At the ωB97M-V/SMD//B3LYP-D4 with no outer waters level, the aqueous species V(OH)2(H2O)4⁺ (octahedral, S = 1) shows a smallest Wiberg bond order among the V–OH bonds of 0.77, a max. WBI(V–OH) of 0.78, a lowest V–OH2 Wiberg bond index of 0.23 and a largest V–O(water) Wiberg bond index of 0.28.